Computed values

Q: What does ωB97X-D3(BJ) give for the gas-phase oxygen transfer IrCl(CO)2 + N2O → IrOCl(CO)2 + N2?
A: The entropy of activation at 298 K and 1 bar relative to the separated reactants on the triplet path is -133.1 J/(mol K) and the ΔE_ZPE (triplet TS minus separated reactants) is -8.8 kJ/mol.

Task: estimate the ωB97X-D3(BJ) result for the gas-phase protolysis Co(EtCp)2 + HCOOH → Co(EtCp)(HCOO) + EtCpH (EtCpH: 1-ethylcyclopentadiene).
Answer: entropy change from the separated reactants to the quartet transition state at 298 K and 1 bar -141.6 J/(mol K) and change in zero-point energy from the separated reactants to the quartet-path transition state -14.3 kJ/mol

Task: estimate the ωB97X-D3(BJ) result for the gas-phase formation of TaCl2I3 and HCl from TaCl3I2 and HI by protonolysis.
Answer: S(TS) − S(separated reactants) at 298 K and 1 bar on the singlet spin surface -154.8 J/(mol K) and ZPE contribution to ΔH‡ relative to the separated reactants on the singlet surface -2.8 kJ/mol

Task: estimate the ωB97X-D3(BJ) result for the gas-phase formation of B(OCH3)3 and HBr from BBr(OCH3)2 and CH3OH by protonolysis.
Answer: S(TS) − S(separated reactants) at 298 K and 1 bar on the singlet spin surface -175.7 J/(mol K) and ZPE contribution to ΔH‡ relative to the separated reactants on the singlet surface 5.2 kJ/mol

Task: estimate the ωB97X-D3(BJ) result for the gas-phase abstraction reaction of RhCl(CO)2 with GeH3 to give Rh(CO)2 and GeH3Cl.
Answer: Δ‡S at 298 K and 1 bar (doublet PES, referenced to separated reactants) -143.5 J/(mol K) and ZPE contribution to ΔH‡ relative to the separated reactants on the doublet surface 4.0 kJ/mol

Q: What does ωB97X-D3(BJ) give for the gas-phase formation of Si(NHNH2)(OCH3)3 and CH3OH from Si(OCH3)4 and N2H4 by protonolysis?
A: The S(TS) − S(separated reactants) at 298 K and 1 bar on the singlet spin surface is -188.0 J/(mol K) and the ZPE contribution to ΔH‡ relative to the separated reactants on the singlet surface is -1.7 kJ/mol.